| formula | space group | case | functional | remark | result |
|---|---|---|---|---|---|
| α-As2Se3 | - | interstitial platinum, atoms exchanged with reservoirs of the pure elements | r2SCAN+rVV10 with HSE06 band edges | a lower state may be missing; not checked against measurements | E_form (EF at midgap) 0.50 eV; preferred defect charge q with the electron chemical potential at mid-gap 0.00 e |
| galena (PbS) | Fm-3m | Na on Pb's site, with the pure elements as reservoirs | rev-vdW-DF2 with HSE06 band edges | not checked against measurements | E_form (EF at midgap) -1.19 eV; preferred defect charge q with the electron chemical potential at mid-gap -1 e |
| ordered In0.25Al0.75As | P-43m | substitutional lanthanum on the aluminum site, ordered compound, μi set to the pure elements | rev-vdW-DF2 with HSE06 band edges | not converged with the cell's size; not checked against measurements | E_form (EF at midgap) 0.40 eV; preferred defect charge q with the electron chemical potential at mid-gap 0.00 e |
| zincblende AlP | F-43m | interstitial platinum, atoms exchanged with reservoirs of the pure elements | rev-vdW-DF2 with HSE06 band edges | a lower state may be missing; not checked against measurements | E_form (EF at midgap) 1.45 eV; preferred defect charge q with the electron chemical potential at mid-gap 0.00 e |
| 2H-MoSe2 | - | interstitial manganese, atoms exchanged with reservoirs of the pure elements | rev-vdW-DF2 with HSE06 band edges | a lower state may be missing; not checked against measurements | E_form (EF at midgap) 1.96 eV; preferred defect charge q with the electron chemical potential at mid-gap 2 e |
| Zn2SnO4 (zinc tin oxide) | P4_122 | substitutional arsenic on the zinc site, Wyckoff site 4a, coordination number 6 with O ligands, mean distance 2.13 Å, each chemical potential equal to the energy per atom of the pure element | r2SCAN with HSE06 band edges | an unsure finite-size correction; not checked against measurements | E_form (EF at midgap) 0.72 eV; preferred defect charge q with the electron chemical potential at mid-gap 3 e |
| stibnite (S3Sb2) | - | interstitial silicon, atoms exchanged with reservoirs of the pure elements | HSE06 | a lower state may be missing; not checked against measurements | E_form (EF at midgap) -0.15 eV; preferred defect charge q with the electron chemical potential at mid-gap 2 e; defect formation energy of the +4 charge state for EF at the valence band edge -3.67 eV; defect formation energy of the +2 charge state for EF at the valence band edge -1.99 eV; defect formation energy of the 0 charge state for EF at the valence band edge 0.94 eV |
| GaAlSb2 | P-4m2 | I on Sb's site, an ordered alloy, with the pure elements as reservoirs | rev-vdW-DF2 with HSE06 band edges | not checked against measurements | E_form (EF at midgap) 1.10 eV; preferred defect charge q with the electron chemical potential at mid-gap 2 e |